Simulation summary

Q: What does BLYP give for MnZrF6 (R-3) (on the lattice of MnVF6)?
A: The net magnetic moment μ is 0.62 μ_B/atom.

Task: estimate the DFT-r2SCAN result for tetragonal ScTiCo4Al2 (P4/mmm, No. 123).
Answer: net magnetic moment μ 0.13 μ_B/atom